Cu4MoWSe8 in I-4m2 by rev-vdW-DF2 => ΔH_mix relative to Cu2MoSe4 (P-42m) and Cu2WSe4 (P-42m) 0.072 meV per atom